Within ωB97X-D3(BJ), gaseous SnMe3Cl⁻ (doublet, anion of: chlorotrimethyltin) is found to have a minimum center–ligand bond length r(Sn–C) of 2.170 Å, a largest Sn–C separation between centre and ligand of 2.248 Å, a r(Sn-Cl) of 2.714 Å, a θ<sub>min</sub>(C–Sn–C) of 98 °, a ∠(C–Sn–C)_max of 103 ° and a smallest C–Sn–Cl bond angle of 92 °.